[r2SCAN+rVV10] Co5Nb4Sb5 (I-4): shear modulus of elasticity = 85 GPa, modulus of elasticity = 216 GPa